GGA-PBEsol predicts that CdZnSeTe [P3m1, no. 156] ((0001) biaxial strain, ε = -1.5%) (remark: without LO-TO splitting) has a highest optical phonon frequency at Γ of 222 cm^-1. GGA-PBEsol gives Mg3InGaO6 [R3m] (remark: without LO-TO splitting) a highest optical phonon frequency at Γ of 675 cm^-1. GGA-PBEsol gives Y2Co2Cu [Immm, no. 71] (with the lattice vectors of Y2Ir2Cu) (remark: without LO-TO splitting) a highest optical phonon frequency at Γ of 193 cm^-1. MACE-MPA-0 (machine-learned potential) gives ZrCo2As2 [I4/mmm, no. 139] (remark: without LO-TO splitting) a highest optical phonon frequency at Γ of 286 cm^-1.